Simulation summary

When Sr on Hf's site next to W on Hf's site in HfZrO4 in Pc (an ordered alloy) is calculated with hybrid DFT (HSE06) (remark: the host may rearrange around Sr_Hf–W_Hf(+2)), the trap level E_t − E_v (+2/0) is 0.97 eV and the trap depth E_c − E_t (+2/0) is 4.61 eV.

We ran hybrid DFT (HSE06) on interstitial O in Li2GeO3 in Cmc21 (remark: further charges may be stable) and found that its trap level E_t − E_v (+2/+1) is 0.51 eV, its trap depth E_c − E_t (+2/+1) is 5.16 eV, its trap level E_t − E_v (+1/0) is 1.19 eV, its trap depth E_c − E_t (+1/0) is 4.48 eV, its trap level E_t − E_v (0/-2) is 3.47 eV and its trap depth E_c − E_t (0/-2) is 2.20 eV.

When the Va_O defect in maricite-type AgMgVO4 (crystallographic site 4c, frac. coords. [0.38, 0.25, 0.71]) is calculated with r2SCAN with HSE06 band edges (remark: further charges may be stable), the trap level E_t − E_v (+1/0) is 2.00 eV, the trap depth E_c − E_t (+1/0) is 1.82 eV, the trap level E_t − E_v (0/-1) is 3.28 eV and the trap depth E_c − E_t (0/-1) is 0.53 eV.

When the Sb_Sn defect in monoclinic ordered SnTe0.5S1.5 in C2/m (at (x, y, z) = (0, 0.25, 0), Wyckoff 4g) is calculated with r2SCAN+rVV10 with HSE06 band edges, the trap level E_t − E_v (+1/0) is 0.41 eV, the trap depth E_c − E_t (+1/0) is 0.65 eV, the trap level E_t − E_v (0/-1) is 0.59 eV and the trap depth E_c − E_t (0/-1) is 0.47 eV.

We ran hybrid DFT (HSE06) on Eu on Ca's site in perovskite CaZrS3 in Pnma and found that its trap level E_t − E_v (+1/0) is 0.81 eV and its trap depth E_c − E_t (+1/0) is 1.22 eV.

We ran r2SCAN with HSE06 band edges on Mg on Cu's site in KCuZrS3 in Cmcm and found that its trap level E_t − E_v (+1/0) is 1.47 eV and its trap depth E_c − E_t (+1/0) is 0.02 eV.

We ran r2SCAN with HSE06 band edges on Sr on La's site in Sr2LaGaO5 in Fmmm and found that its trap level E_t − E_v (0/-1) is 0.83 eV and its trap depth E_c − E_t (0/-1) is 4.16 eV.

When the v_Ba defect in orthorhombic BaZn2Si2O7 in Cmcm is calculated with r2SCAN with HSE06 band edges (remark: further charges may be stable), the trap level E_t − E_v (-1/-2) is 1.89 eV and the trap depth E_c − E_t (-1/-2) is 3.38 eV.

We ran PBE0 on the (H_i + Y_Ca) complex in fluorite calcium fluoride (remark: the host may rearrange around Y_Ca–H_i(-1)) and found that its trap level E_t − E_v (0/-1) is 9.37 eV.

When the Zr_Zn defect in B4 zinc oxide is calculated with r2SCAN with HSE06 band edges (remark: further charges may be stable), the trap level E_t − E_v (+2/+1) is 2.40 eV, the trap depth E_c − E_t (+2/+1) is 0.13 eV and the trap depth E_c − E_t (+1/0) is 0.03 eV.

When the Mg_Sc defect in orthorhombic Sc2TeSe2 in Immm is calculated with DD-RSH-CAM, the trap level E_t − E_v (0/-1) is 0.00 eV and the trap depth E_c − E_t (0/-1) is 1.52 eV.

When the v_Ge defect in trigonal LaGeBO5 (lanthanum borogermanate) in P31 is calculated with hybrid DFT (HSE06) (remark: further charges may be stable), the trap level E_t − E_v (-2/-4) is 2.62 eV and the trap depth E_c − E_t (-2/-4) is 3.47 eV.

When the Li_Cd defect in stannite Ag2CdGeSe4 is calculated with r2SCAN+rVV10 with HSE06 band edges, the trap level E_t − E_v (0/-1) is 0.05 eV and the trap depth E_c − E_t (0/-1) is 0.82 eV.

When the O_i defect in monoclinic Sr2Ge3O8 in C2/m is calculated with hybrid DFT (HSE06), the trap level E_t − E_v (+2/+1) is 0.66 eV, the trap depth E_c − E_t (+2/+1) is 4.00 eV, the trap level E_t − E_v (+1/0) is 1.11 eV, the trap depth E_c − E_t (+1/0) is 3.56 eV, the trap level E_t − E_v (0/-2) is 3.18 eV and the trap depth E_c − E_t (0/-2) is 1.48 eV.

When Tm replacing Ge in Cs2RbGe2Br7 in C2/m is calculated with hybrid DFT (HSE06) (remark: 4f levels left out), the trap level E_t − E_v (+1/0) is 1.77 eV and the trap depth E_c − E_t (+1/0) is 0.00 eV.

We ran r2SCAN+rVV10 with HSE06 band edges on the N_S defect in tetragonal ordered SrSe0.75S0.25 in P4/mmm and found that its trap level E_t − E_v (0/-1) is 1.50 eV and its trap depth E_c − E_t (0/-1) is 1.60 eV.